## NbO in Pm-3m
PET-OMAD results
MLIP-predicted thermal pressure coefficient αK_T at 300 K: 3.86 MPa/K

## La$_5$Sb$_3$As in P6$_3$/mcm
PET-OMat results
MLIP-predicted thermal pressure coefficient αK_T at 300 K: 1.63 MPa/K

## GeTa$_4$O$_{12}$ in I-4
PET-OMAD results
MLIP-predicted thermal pressure coefficient αK_T at 300 K: 0.69 MPa/K

## zircon-type TaBO$_4$
PET-OMAD results
MLIP-predicted thermal pressure coefficient αK_T at 300 K: 2.57 MPa/K

## Bi$_2$Ir in P2$_1$/c
PET-OMAD results
MLIP-predicted thermal pressure coefficient αK_T at 300 K: 2.89 MPa/K

## ScAlB$_2$O$_6$ in R-3
PET-MAD results
MLIP-predicted thermal pressure coefficient αK_T at 300 K: 2.48 MPa/K

## zircon-type CrYO$_4$
PET-OMat results
MLIP-predicted thermal pressure coefficient αK_T at 300 K: 1.69 MPa/K

## AlTaO4 in C2/m
PET-OMAD results
MLIP-predicted thermal pressure coefficient αK_T at 300 K: 1.91 MPa/K